DFT results

With MACE-MPA-0 (machine-learned potential), we obtain for rubidium potassium calcium oxide (RbKCaO2) [I4mm] a lowest Γ-point phonon frequency excluding acoustic modes (imaginary reported as negative) of -119.4 1/cm.
With r2SCAN meta-GGA, we obtain for Mg2SSe3Zn2 [P3m1] a lowest Γ-point phonon frequency excluding acoustic modes (imaginary reported as negative) of 40.57 1/cm, a relative permittivity εr (electronic contribution, averaged over directions) of 5.063, a n∞ (orientational average) of 2.250 and a double refraction (ne − no) of -0.009.
Calculations on Bi4P2S3 [P-3m1] (in the Bi4As2S3 lattice) with r2SCAN+D3(BJ) yield a lowest Γ-point phonon frequency excluding acoustic modes (imaginary reported as negative) of -37.34 1/cm.
Calculations on NOS2 [P-1] (at a pressure of 2 GPa) with r2SCAN+D3(BJ) yield a lowest Γ-point phonon frequency excluding acoustic modes (imaginary reported as negative) of 39.72 1/cm.
With PET-OMat-S (machine-learned potential), we obtain for Mg6AlIn intermetallic [P4/mmm] a lowest Γ-point phonon frequency excluding acoustic modes (imaginary reported as negative) of 86.63 1/cm.
With PET-OMat-S (machine-learned potential), we obtain for vanadium iridium germanide (VIrGe) [F-43m] a lowest Γ-point phonon frequency excluding acoustic modes (imaginary reported as negative) of 210.6 1/cm, a Tr(κL)/3 at 300 K of 26.12 W/mK and an average κL at 300 K (isotopically pure) of 26.81 W/mK.
Calculations on AgP3O6 [P2/m] with HSE06 hybrid DFT yield a lowest Γ-point phonon frequency excluding acoustic modes (imaginary reported as negative) of -330.3 1/cm.
With HSE06 hybrid DFT, we obtain for B19 IrMo (-3% uniaxial strain parallel to [001]) a lowest Γ-point phonon frequency excluding acoustic modes (imaginary reported as negative) of -79.12 1/cm.